Computed values

Task: estimate the HSE06 on r2SCAN geometries result for a Ga atom (bonded to 4 O; 3.73 Å from the defect) at interstitial H (charge +1; as a hydroxyl; nearest metals Zn at 2.5 Å, In at 2.7 Å, Ga at 3.2 Å, Ga at 3.4 Å and Zn at 3.5 Å) in low-density amorphous structure of InGaZnO4 at 5.24 grams per cubic centimetre (remark: such values missed their lab check; a learned potential made the glass).
Answer: ⁷¹Ga quadrupolar coupling constant C_Q -13.4 MHz

Q: What does LAK on r2SCAN geometries give for a Ga atom (bonded to 5 O; 3.80 Å from the defect) at an O vacancy (charge +2; the missing O was bonded to 1 In, 1 Ga and 2 Zn; nearest metals Zn at 2.6 Å, Zn at 2.9 Å, Ga at 3.1 Å, In at 3.1 Å and In at 3.4 Å) in amorphous phase of In-Ga-Zn-O with 3:1:2 cation stoichiometry (remark: such values missed their lab check; a learned potential made the glass; includes a lasting rearrangement of the glass; the sign means little, as η is near 1)?
A: The ⁷¹Ga quadrupolar coupling constant C_Q is -9.6 MHz.

Q: What does r2SCAN with semicore states give for a Ga atom (bonded to 5 O at 1.80 to 2.06 Å) in amorphous In-Ga-Zn oxide (In:Ga:Zn = 3:2:1) (defect-free, quenched sample 2) (remark: such values missed their lab check; a learned potential made the glass)?
A: The ⁷¹Ga quadrupolar coupling constant C_Q is -27.6 MHz.

Task: estimate the r2SCAN with semicore states result for a Ga atom (bonded to 4 O at 1.79 to 1.89 Å) in amorphous phase of In-Ga-Zn-O with 5:1:6 cation stoichiometry (non-defective cell, melt-quench realization 3) (remark: such values missed their lab check; a learned potential made the glass).
Answer: ⁷¹Ga quadrupolar coupling constant C_Q 34.4 MHz

Q: What does r2SCAN meta-GGA give for a Ga atom (with a share of the trapped electrons; neighbours O at 1.87, 1.89 and 1.94 Å; nearest metal In at 2.65 Å; 4.68 Å from the defect) at interstitial H (charge -1; as a hydroxyl; nearest metals Ga at 2.3 Å, In at 2.5 Å, In at 2.7 Å, In at 2.9 Å and Zn at 3.2 Å) in amorphous In-Ga-Zn oxide (In:Ga:Zn = 2:2:1) (remark: such values missed their lab check; a learned potential made the glass; metals trap two of the electrons, and in HSE06 such forms are almost never as stable as charge +1)?
A: The ⁷¹Ga quadrupolar coupling constant C_Q is -16.5 MHz and the quadrupolar asymmetry is 0.76.

Q: What does HSE06 on r2SCAN geometries give for a Ga atom (bonded to 4 O; 2.88 Å from the defect) at interstitial H (charge -1; as H on metal; nearest metals Ga at 1.6 Å, Ga at 1.9 Å, Ga at 2.8 Å, Ga at 2.9 Å and Ga at 2.9 Å) in amorphous form of Ga2O3 (remark: such values missed their lab check; a learned potential made the glass; usually not the lowest form at this charge)?
A: The ⁷¹Ga quadrupolar coupling constant C_Q is 14.0 MHz.

Task: estimate the r2SCAN meta-GGA result for a Ga atom (neighbours O at 1.81, 1.87 and 1.89 Å; H at 1.53 Å; nearest metal Ga at 3.04 Å; 1.53 Å from the defect) at interstitial H (charge -1; as H on metal; nearest metals Ga at 1.5 Å, In at 2.3 Å, Zn at 2.5 Å, Zn at 2.5 Å and Zn at 3.1 Å) in amorphous In-Ga-Zn oxide (In:Ga:Zn = 1:1:4) (remark: such values missed their lab check; a learned potential made the glass; usually not the lowest form at this charge; includes a lasting rearrangement of the glass).
Answer: ⁷¹Ga quadrupolar coupling constant C_Q -20.5 MHz and quadrupolar asymmetry 0.24

Task: estimate the r2SCAN meta-GGA result for a Ga atom (bonded to 4 O at 1.83 to 1.89 Å) (the higher in coupling of 2 such) in amorphous In-Ga-Zn oxide (In:Ga:Zn = 1:1:2) (defect-free, quenched sample 4) (remark: such values missed their lab check; a learned potential made the glass).
Answer: ⁷¹Ga quadrupolar coupling constant C_Q 13.5 MHz and quadrupolar asymmetry 0.69

Task: estimate the r2SCAN meta-GGA result for a Ga atom (bonded to 6 O; 3.73 Å from the defect) at interstitial H (charge -1; as H on metal; nearest metals Ga at 1.6 Å, Ga at 1.7 Å, Ga at 2.9 Å, Ga at 3.1 Å and Ga at 3.2 Å) in amorphous phase of In-Ga-Zn-O with 1:4:1 cation stoichiometry (remark: such values missed their lab check; a learned potential made the glass; usually not the lowest form at this charge; the sign means little, as η is near 1).
Answer: ⁷¹Ga quadrupolar coupling constant C_Q -12.6 MHz and quadrupolar asymmetry 0.92

Task: estimate the r2SCAN meta-GGA result for a Ga atom (bonded to 5 O; 2.08 Å from the defect) at an O vacancy holding one H (charge +1; as H on metal; the missing O was bonded to 1 In and 3 Ga; nearest metals Ga at 2.1 Å, Ga at 2.1 Å, In at 2.2 Å, Ga at 2.4 Å and Ga at 3.2 Å) in amorphous In-Ga oxide (In:Ga = 1:2) (remark: such values missed their lab check; a learned potential made the glass).
Answer: ⁷¹Ga quadrupolar coupling constant C_Q 13.2 MHz and quadrupolar asymmetry 0.87

Task: estimate the r2SCAN meta-GGA result for a Ga atom (bonded to 4 O; 3.19 Å from the defect) at an O vacancy holding one H (charge +1; as H on metal; the missing O was bonded to 2 Ga and 1 Zn; nearest metals Ga at 1.8 Å, Zn at 2.0 Å, Ga at 2.5 Å, Zn at 3.1 Å and Ga at 3.3 Å) in amorphous gallium zinc oxide with an atomic Ga:Zn ratio of 2:1 (remark: such values missed their lab check; a learned potential made the glass).
Answer: ⁷¹Ga quadrupolar coupling constant C_Q -15.2 MHz and quadrupolar asymmetry 0.07

Q: What does LAK on r2SCAN geometries give for a Ga atom (bonded to 4 O at 1.84 to 1.90 Å) in amorphous indium gallium oxide with an atomic In:Ga ratio of 1:5 (non-defective cell, melt-quench realization 2) (remark: such values missed their lab check; a learned potential made the glass)?
A: The ⁷¹Ga quadrupolar coupling constant C_Q is 14.7 MHz.

Task: estimate the r2SCAN with semicore states result for a Ga atom (bonded to 4 O at 1.81 to 1.85 Å) in amorphous gallium zinc oxide with an atomic Ga:Zn ratio of 1:1 (non-defective cell, melt-quench realization 1) (remark: such values missed their lab check; a learned potential made the glass).
Answer: ⁷¹Ga quadrupolar coupling constant C_Q -3.6 MHz

Q: What does LAK on r2SCAN geometries give for a Ga atom (neighbours O at 1.85, 1.87, 1.94, 1.98 and 1.98 Å; nearest metal Ga at 2.81 Å; 2.54 Å from the defect) at interstitial H (charge +1; as a hydroxyl; nearest metals Ga at 2.3 Å, Ga at 2.5 Å, Zn at 2.7 Å, Ga at 3.3 Å and In at 3.3 Å) in amorphous phase of In-Ga-Zn-O with 2:1:2 cation stoichiometry (remark: such values missed their lab check; a learned potential made the glass; includes a lasting rearrangement of the glass)?
A: The ⁷¹Ga quadrupolar coupling constant C_Q is -9.6 MHz and the quadrupolar asymmetry is 0.69.

Q: What does HSE06 on r2SCAN geometries give for a Ga atom (bonded to 4 O; 1.92 Å from the defect) at an O vacancy (charge +2; the missing O was bonded to 2 In and 1 Ga; nearest metals Ga at 1.9 Å, In at 2.2 Å, In at 2.2 Å, In at 3.4 Å and In at 3.8 Å) in amorphous phase of In-Ga-Zn-O with 3:1:1 cation stoichiometry (remark: such values missed their lab check; a learned potential made the glass; includes a lasting rearrangement of the glass; the sign means little, as η is near 1)?
A: The ⁷¹Ga quadrupolar coupling constant C_Q is 17.5 MHz.

Q: What does r2SCAN meta-GGA give for a Ga atom (bonded to 4 O; 3.63 Å from the defect) at interstitial H (charge -1; as H on metal; nearest metals Zn at 1.5 Å, Ga at 2.1 Å, In at 3.3 Å, Zn at 3.4 Å and Ga at 3.5 Å) in amorphous phase of In-Ga-Zn-O with 1:2:1 cation stoichiometry (remark: such values missed their lab check; a learned potential made the glass; usually not the lowest form at this charge; includes a lasting rearrangement of the glass)?
A: The ⁷¹Ga quadrupolar coupling constant C_Q is 15.8 MHz and the quadrupolar asymmetry is 0.73.